1. amorphous In-Ga-Zn-O (In:Ga:Zn = 2:1:3), In atom (bonded to 5 O; 2.98 Å from the defect) at an O vacancy holding two H (charge +2; as one H on metal and a hydroxyl; the missing O was bonded to 1 In and 2 Zn; nearest metals Zn at 1.9 Å, In at 2.2 Å, Zn at 2.4 Å, In at 3.1 Å and Zn at 3.6 Å): r2SCAN meta-GGA (remark: such values missed their lab check, which had only other elements; a learned potential made the glass) quadrupole coupling C_Q of ¹¹⁵In -273 MHz, field-gradient asymmetry η 0.58
2. gas-phase reaction Zr(NEtMe)4 + H2O → Zr(NEtMe)3(OH) + HNEtMe: transition-state theory on ωB97M(2)//PBE0-D3(BJ) (remark: not checked against measurements; the reactants first form a complex; the barrier from the reactants' complex may be much higher) log10 of the rate per molecule in s⁻¹ under 100 Pa of the co-reactant (200 °C) 4.6, log10 of the rate per molecule in s⁻¹ under 100 Pa of the co-reactant (300 °C) 4.1, log10 of the rate per molecule in s⁻¹ under 100 Pa of the co-reactant (400 °C) 3.8
3. polar orthorhombic (Pca21) HfO2, (111) film, +3% biaxial strain, single domain, axis 1 = long axis, axis 3 ∥ P (fluorite reference): DFT-LDA (remark: not checked against measurements) elastic constant C11 317 GPa, elastic constant C22 390 GPa, elastic constant C33 387 GPa, elastic constant C23 117 GPa, elastic constant C13 86 GPa, elastic constant C12 111 GPa
4. gas-phase reaction SiCl(OH)3 → SiCl(OH)2 + OH: a collision-limit estimate on ωB97M(2)//PBE0-D3(BJ) (remark: not checked against measurements) log10 of an upper bound on the high-pressure rate constant in s⁻¹ (200 °C) -43.8, log10 of an upper bound on the high-pressure rate constant in s⁻¹ (300 °C) -32.9, log10 of an upper bound on the high-pressure rate constant in s⁻¹ (400 °C) -25.3
5. the gas-phase dissociative electron attachment e⁻ + TiCl3(NEt2) → TiCl2(NEt2)⁻ + Cl: B2GP-PLYP-D3(BJ)//ωB97X-D3(BJ) (remark: not checked against measurements) thermochemical threshold energy at 0 K 3.26 eV
6. a free-standing (110) film of 3 cation layers cut from polar orthorhombic (Pca21) Hf0.5Zr0.5O2, polar axis c, Hf and Zr in alternate planes, bare: r2SCAN+rVV10 (remark: not checked against measurements; it may have no barrier to the lower form; only metastable) mean cation Bader charge in cation layer 1 (counted from the face with the higher vacuum level) 2.58 e, mean cation Bader charge in cation layer 2 (counted from the face with the higher vacuum level) 2.65 e, mean cation Bader charge in cation layer 3 (counted from the face with the higher vacuum level) 2.58 e
7. low-density amorphous structure of InGaZnO4 at 5.53 grams per cubic centimetre, O atom (bonded to 1 In, 1 Ga and 1 Zn; 3.42 Å from the defect) at an O vacancy (charge 0; the missing O was bonded to 1 Ga and 3 Zn; nearest metals Zn at 1.7 Å, Ga at 1.8 Å, Zn at 2.2 Å, Zn at 3.3 Å and Zn at 3.5 Å): r2SCAN meta-GGA (remark: such values missed their lab check; a learned potential made the glass) quadrupole coupling C_Q of ¹⁷O 4.60 MHz, field-gradient asymmetry η 0.56
8. gaseous toluene, C atom (bonded to H and 2 C; the 2nd highest in binding energy of 3 such), isolated molecule: r2SCAN+rVV10 bond length C-H 1.08 Å, bond length C-C 1.39 Å
9. amorphous In-Ga-Zn-O (In:Ga:Zn = 3:1:2), Zn atom (bonded to 4 O; 3.94 Å from the defect) at an O vacancy (charge 0; the missing O was bonded to 2 In and 2 Zn; nearest metals Zn at 1.7 Å, In at 2.0 Å, Zn at 2.3 Å, In at 2.5 Å and In at 3.2 Å): LAK on r2SCAN geometries (remark: such values missed their lab check; a learned potential made the glass; it may ionize in a larger cell) quadrupole coupling C_Q of ⁶⁷Zn 20.0 MHz
10. hafnium nitride (Fm-3m), Ta dissolved, chemical potentials bounded by the elemental phases or spontaneous vacancy formation, competing compounds not considered: RPBE on r2SCAN geometries (remark: not checked against measurements) equilibrium activation energy of diffusion as an interstitial, from its most stable site (Hf-rich) 11.51 eV, equilibrium activation energy of diffusion as an interstitial, from its most stable site (N-rich) 12.27 eV
11. single Al atom on freestanding pristine monolayer 1T-TiS2, at the relaxed adatom position: r2SCAN+rVV10 (remark: the spin state depends on the k-mesh) Hirshfeld moment of Al 0.55 μB, net spin moment 0.01 μB
12. interstitial C near the interface of SiO2 on 4H-SiC(11-20), 4.7 Å into the amorphous SiO2 from interface 1, bonded to 2 O + 1 Si at charge +2, bonded to 1 O + 2 Si at charge -2: TASK (remark: one site in one model; includes a wider rearrangement of the stack; the defect moves or rebonds away from this site; not converged with the cell's size; the same calculation in HSE06 missed its lab check) effective correlation energy U (charge +1) -1.44 eV, effective correlation energy U (charge 0) 2.69 eV